Computed values

1. melt-quenched amorphous InGaZnO₄ (quench rate 3 K/ps), O atom (bonded to 3 In and 1 Ga; 3.61 Å from the defect) at interstitial H (charge -1; as a hydroxyl; nearest metals Zn at 2.5 Å, Zn at 2.6 Å, Ga at 2.7 Å, Zn at 2.8 Å and Ga at 3.2 Å): HSE06 on r2SCAN geometries (remark: such values missed their lab check; a learned potential made the glass; metals trap two of the electrons, and in HSE06 such forms are almost never as stable as charge +1; includes a lasting rearrangement of the glass) ¹⁷O C_Q -2.30 MHz